Simulation summary

We ran PBEsol on rhombohedral BaCuGaNi in R3m (same cell size and shape as BaIrNiGa) and found that its (ρλ)_ab is 10.27 10⁻¹⁶ Ω m² and its out-of-plane (c-axis) ρλ product is 26.42 10⁻¹⁶ Ω m². When trigonal Pt2S2Se4Ta in P3m1 is calculated with rVV10 (remark: without LO-TO splitting), the ω_max(Γ) is 312 cm-1. When rhombohedral CaLa in R-3m is calculated with MACE-MPA-0 (machine-learned potential), the average volume per atom is 38.6 Å^3/atom. We ran HSE03 on tetragonal MnNb10Re in I4/mmm and found that its DOS within ~0.4 eV of EF is 0.825 states/eV per atom.